polar orthorhombic (Pca21) ZrO2 with Y on 12.5% of the cation sites, Si on 6.25% of the cation sites and compensating vacancies on 3.12% of the O sites, stress-free, one quasi-random Zr26Y4Si2O62 cell, single domain, axis 1 the long one and 3 along the polarization as counted from fluorite; r2SCAN+rVV10 (remark: not checked against measurements); piezoelectric constant e33: -0.66 C/m²; piezoelectric constant e31: 0.57 C/m²; piezoelectric constant e32: -0.82 C/m²; piezoelectric constant e15: 0.17 C/m²; piezoelectric constant e24: 0.87 C/m²
Pca2₁ HfO2 with 12.5% La on cation sites and 6.25% F on anion sites, stress-free, one quasi-random Hf28La4O60F4 cell, single domain, axis 1 the long one and 3 along the polarization as counted from fluorite; r2SCAN (remark: not checked against measurements); piezoelectric constant e33: -1.04 C/m²; piezoelectric constant e31: -1.83 C/m²; piezoelectric constant e32: -1.16 C/m²; piezoelectric constant e15: -0.27 C/m²; piezoelectric constant e24: 0.54 C/m²
wurtzite AlN with As on 2.08% of the anion sites, stress-free, Al48N47As cell, single domain; r2SCAN+rVV10 (remark: not checked against measurements); piezoelectric constant e33: 1.52 C/m²; piezoelectric constant e31: -0.58 C/m²; piezoelectric constant e15: -0.31 C/m²; piezoelectric constant e31,f of a clamped film: -1.01 C/m²
w-ZnO with 12.5% Y and 6.25% compensating vacancies on the cation sublattice, stress-free, one quasi-random Zn39Y6O48 cell, single domain; r2SCAN (remark: not checked against measurements); piezoelectric constant e33: 1.49 C/m²; piezoelectric constant e31: -0.31 C/m²; piezoelectric constant e15: -0.39 C/m²; piezoelectric constant e31,f of a clamped film: -1.00 C/m²
layer-ordered lanthanum-substituted HfO2 in the polar oIII phase (Pca2_1, 12.5 cat.% dopant filling consecutive cation planes in turn normal to a, compensated by V_O on 3.12% of the O sublattice), stress-free, Hf28La4O62 cell, single domain, axis 1 the long one and 3 along the polarization as counted from fluorite; r2SCAN (remark: not checked against measurements); piezoelectric constant e33: -0.67 C/m²; piezoelectric constant e31: -0.90 C/m²; piezoelectric constant e32: -0.80 C/m²; piezoelectric constant e15: -0.03 C/m²; piezoelectric constant e24: 0.77 C/m²
w-Zn0.67Mg0.33O with 8.33% Ga and 4.17% compensating vacancies on the cation sublattice, stress-free, one quasi-random Zn26Mg16Ga4O48 cell, single domain; r2SCAN+rVV10 (remark: not checked against measurements); piezoelectric constant e33: 1.85 C/m²; piezoelectric constant e31: -0.61 C/m²; piezoelectric constant e15: -0.44 C/m²; piezoelectric constant e31,f of a clamped film: -1.91 C/m²
w-ZnO with 8.33% Sc and 4.17% compensating vacancies on the cation sublattice, stress-free, one quasi-random Zn42Sc4O48 cell, single domain; r2SCAN+rVV10 (remark: not checked against measurements; functionals disagree widely); piezoelectric constant e33: 1.86 C/m²
Pca2₁ Hf0.25Zr0.75O2 with 12.5% Ga on cation sites, compensated by vacancies on 3.12% of O sites, stress-free, one quasi-random Zr21Hf7Ga4O62 cell, single domain, axis 1 the long one and 3 along the polarization as counted from fluorite; LDA (remark: not checked against measurements; the polar phase is strongly distorted); piezoelectric constant e33: -1.93 C/m²; piezoelectric constant e31: 1.97 C/m²; piezoelectric constant e32: -2.74 C/m²; piezoelectric constant e15: 0.03 C/m²; piezoelectric constant e24: 1.62 C/m²
Pca2₁ ZrO2 with 3.12% Y on cation sites and 1.56% H on anion sites, stress-free, one quasi-random Zr31YO63H cell, single domain, axis 1 the long one and 3 along the polarization as counted from fluorite; r2SCAN+rVV10 (remark: not checked against measurements); piezoelectric constant e33: -1.61 C/m²; piezoelectric constant e31: -1.57 C/m²; piezoelectric constant e32: -1.86 C/m²; piezoelectric constant e15: -0.23 C/m²; piezoelectric constant e24: 0.70 C/m²
polar orthorhombic (Pca21) HfO2 with N on 1.56% of the anion sites and H on 1.56% of the anion sites, stress-free, Hf32O62NH cell, single domain, axis 1 the long one and 3 along the polarization as counted from fluorite; LDA (remark: not checked against measurements); piezoelectric constant e33: -1.30 C/m²; piezoelectric constant e31: -1.20 C/m²; piezoelectric constant e32: -1.33 C/m²; piezoelectric constant e15: -0.15 C/m²; piezoelectric constant e24: 0.66 C/m²
polar orthorhombic (Pca21) Hf0.5Zr0.5O2 with Ba on 6.25% of the cation sites and compensating vacancies on 3.12% of the O sites, (111) film at 0% biaxial strain, one quasi-random Hf15Zr15Ba2O62 cell, single domain, axis 1 the long one and 3 along the polarization as counted from fluorite; PBEsol (remark: not checked against measurements); piezoelectric constant e33: -1.53 C/m²; piezoelectric constant e31: -1.48 C/m²; piezoelectric constant e32: -1.94 C/m²; piezoelectric constant e15: -0.32 C/m²; piezoelectric constant e24: 0.53 C/m²
wurtzite GaN co-doped with Ca (16.7% of cation sites) and Zr (16.7% of cation sites), (0001) film at 0% biaxial strain, one quasi-random Ga32Ca8Zr8N48 cell, single domain; PBEsol (remark: not checked against measurements); piezoelectric constant e33: 1.48 C/m²; piezoelectric constant e31: -0.59 C/m²; piezoelectric constant e15: -0.30 C/m²; piezoelectric constant e31,f of a clamped film: -1.37 C/m²
Pca2₁ HfO2 with 3.12% Y on cation sites and 1.56% H on anion sites, stress-free, one quasi-random Hf31YO63H cell, single domain, axis 1 the long one and 3 along the polarization as counted from fluorite; r2SCAN (remark: not checked against measurements); piezoelectric constant e33: -1.24 C/m²; piezoelectric constant e31: -1.75 C/m²; piezoelectric constant e32: -1.43 C/m²; piezoelectric constant e15: -0.27 C/m²; piezoelectric constant e24: 0.60 C/m²
Pca2₁ Hf0.5Zr0.5O2 with 3.12% Sc on cation sites and 1.56% F on anion sites, stress-free, one quasi-random Zr16Hf15ScO63F cell, single domain, axis 1 the long one and 3 along the polarization as counted from fluorite; PBEsol (remark: not checked against measurements); piezoelectric constant e33: -1.38 C/m²; piezoelectric constant e31: -1.52 C/m²; piezoelectric constant e32: -1.56 C/m²; piezoelectric constant e15: -0.25 C/m²; piezoelectric constant e24: 0.70 C/m²
Cr-substituted wurtzite GaN (25% cation-site substitution), stress-free, one quasi-random Ga36Cr12N48 cell, single domain; HSE06 (remark: not checked against measurements; an electronic state is unsure); piezoelectric constant e33: 1.16 C/m²; piezoelectric constant e31: -0.40 C/m²; piezoelectric constant e15: -0.01 C/m²; piezoelectric constant e31,f of a clamped film: -0.86 C/m²
Pca2₁ HfO2 with 18.8% Pr on cation sites, compensated by vacancies on 4.69% of O sites, stress-free, one quasi-random Hf26Pr6O61 cell, single domain, axis 1 the long one and 3 along the polarization as counted from fluorite; LDA (remark: not checked against measurements; the polar phase is strongly distorted); piezoelectric constant e33: -0.86 C/m²; piezoelectric constant e31: -0.66 C/m²; piezoelectric constant e32: -0.47 C/m²; piezoelectric constant e15: 0.12 C/m²; piezoelectric constant e24: 0.47 C/m²